DFT results

Co7O12Sb2 (C2) / r2SCAN+U / B0 158 GPa
AgBi2 (C2/m) / r2SCAN+rVV10 / real permittivity ε′ at 633 nm -22 / dielectric loss factor ε″ at 633 nm wavelength 20